Calculated properties

crystal & symmetry & functional & result \\
\hline
monoclinic BaPb$_2$CdBr$_8$ & P2/m & r²SCAN+rVV10 & minimum cadmium–bromine bond distance d$_{min}$ 2.76 Å; minimum lead–bromine bond distance d$_{min}$ 3.02 Å; minimum barium–bromine bond distance d$_{min}$ 3.17 Å \\
tetragonal Y$_3$Rh$_2$Ag & P4/mmm & r²SCAN & rigidity modulus 31.5 GPa; elastic modulus 85.1 GPa; Poisson's ratio σ 0.35; mass per unit volume 7.56 g cm⁻³; modulus of hydrostatic compression 95.0 GPa; universal anisotropy factor A$_U$ 0.07 \\
orthorhombic CsMn$_2$O$_4$ & Pmmn & r²SCAN+U & net magnetization 1.00 μB per atom \\
trigonal AcPdRuO$_6$ & P$\bar{3}$1c & r²SCAN & V$_{zz}$ at the Ac nucleus -29.5 ×10²¹ V/m²; quadrupole asymmetry parameter for actinium 0.00; V$_{zz}$ at the Ru nucleus 3.57 ×10²¹ V/m²; quadrupole asymmetry parameter for ruthenium 0.00; magnitude of C$_Q$(Ru) 39.7 MHz; highest zero-field quadrupole resonance frequency of the Ru nuclei 11.9 MHz \\
triclinic Cs$_2$PS$_5$ & P$\bar{1}$ & r²SCAN+rVV10 & electron effective mass 4.40 m_0 \\
tetragonal BaIr$_2$Ge$_2$ & I4/mmm & r²SCAN & maximum ρλ over the transport axes 41.3 ×10⁻¹⁶ Ω m² \\
tetragonal Ti$_2$CoIr$_2$CuIn$_2$ & P$\bar{4}$m2 & r²SCAN & mean atomic volume 15.3 Å³/atom \\
monoclinic CuNpCl6 & C2/m, No. 12 & r²SCAN+rVV10 shifted to the HSE06 gap & long-wavelength limit of the optical refractive index n$_∞$ 1.98; optical dielectric constant 3.90; real refractive index (589 nm) 2.13; long-wavelength Δn 0.181; birefringence at 589 nm 0.340; direct absorption onset at α = 1 μm⁻¹ 2.53 eV \\
monoclinic Ti$_4$RuS$_8$ & C2/m & r²SCAN & N(E$_F$) 0.41 per eV per atom \\
monoclinic CeHo$_2$TmN$_4$ & P2/m & r²SCAN & mean atomic volume 14.6 Å³/atom \\
monoclinic NaLiNi(PO$_4$)F & P2$_1$/c & r²SCAN+U & elastic modulus c$_{46}$ 2.7 GPa \\
monoclinic Ta$_{12}$MoO$_{33}$ & C2 & r²SCAN & energy separation between the two highest valence bands 0.23 eV \\